Calculated properties

PBEsol predicts that Li3SbSe3S (space group Cm) has a transverse sound velocity v_t of the polycrystalline aggregate of 1.641 km s⁻¹ and a Debye temperature derived from elastic moduli of 190.8 K.